One impact of a neutral 25 eV Br atom on structurally rearranged model of a-Si$_{3}$N$_{4}$ with F and NH species (along the normal, straight-in line passing 1.77 Å from H (z = +0.7 Å) and 1.30 Å from N (z = 0), z from the top, slab at 0 K, when the projectile feels its largest force) was studied in PBEsol on r²SCAN geometries (remark: not checked against measurements; one trajectory, not a mean; a learned potential made the glass), where its E$_{pot}$ − E$_{pot}$(slab at rest, projectile at ∞) equals 8.94 eV.
One impact of a neutral 25 eV H atom on bare amorphous Al2O3 (incident along the normal, aimed at a point 0.1 Å from the highest Al atom, on a line that passes 0.10 Å from Al 0.5 Å below the top and 1.69 Å from O at the top, slab at 0 K, at the moment of the greatest force on the projectile) was studied in r²SCAN+rVV10 on r²SCAN geometries (remark: not checked against measurements; one trajectory, not a mean; a learned potential made the glass), where its E$_{pot}$ − E$_{pot}$(slab at rest, projectile at ∞) equals 23.81 eV.
Within PBEsol on r²SCAN geometries, one impact of a neutral 15 eV Ar atom on amorphous SiO$_{2}$ with fluorine, reconstructed (incident along the normal, aimed at a point 0.1 Å from the highest atom, which is F, on a line that passes 0.10 Å from F 0.8 Å above the top and 1.02 Å from Si 0.4 Å below the top, slab at 0 K, at the moment of the greatest force on the projectile) (remark: not checked against measurements; one trajectory, not a mean; a learned potential made the glass) is found to have an E$_{pot}$ − E$_{pot}$(slab at rest, projectile at ∞) of 6.09 eV.
Within r²SCAN+rVV10 on r²SCAN geometries, one impact of a neutral 25 eV Kr atom on p(2×2)-reconstructed clean Si(100) with buckled dimers (perpendicular impact, aimed 1.79 Å laterally from a surface Si at the very top and 0.84 Å from a deeper Si 1.4 Å beneath the top, 0 K slab, at the instant of greatest force on the projectile) (remark: not checked against measurements; one trajectory, not a mean) is found to have an E$_{pot}$ − E$_{pot}$(slab at rest, projectile at ∞) of 7.43 eV.
One impact of a neutral 25 eV Kr atom on freestanding graphene (incident along the normal, aimed at a point 0.1 Å from the highest C atom, on a line that passes 0.10 Å from C at the top and 1.36 Å from C at the top, slab at 0 K, at the moment of the greatest force on the projectile) was studied in RPBE on r²SCAN geometries (remark: not checked against measurements; one trajectory, not a mean), where its E$_{pot}$ − E$_{pot}$(slab at rest, projectile at ∞) equals 10.50 eV.
Within r²SCAN+rVV10 on r²SCAN geometries, one impact of a neutral 50 eV Ar atom on bare Si0.5Ge0.5(100), with buckled dimers (p(2×2)) (incident at 55° from the normal, on a line that passes 0.66 Å from Si 3.0 Å below the top and 1.91 Å from Si 1.8 Å below the top, slab at 0 K, at the moment of the greatest force on the projectile) (remark: not checked against measurements; one trajectory, not a mean) is found to have an E$_{pot}$ − E$_{pot}$(slab at rest, projectile at ∞) of 17.03 eV.